With r2SCAN meta-GGA, we obtain for an O atom (bonded to 2 In, 1 Ga and 1 Zn; 3.25 Å from the defect) at interstitial H (charge -1; as a hydroxyl; nearest metals Zn at 2.3 Å, Ga at 2.3 Å, Ga at 2.5 Å, Ga at 2.6 Å and Zn at 2.9 Å) in amorphous InGaZnO4 (remark: such values missed their lab check; a learned potential made the glass; it may ionize in a larger cell; metals trap two of the electrons, and in HSE06 such forms are almost never as stable as charge +1) a quadrupole coupling C_Q of ¹⁷O of 1.96 MHz and a field-gradient asymmetry η of 0.40.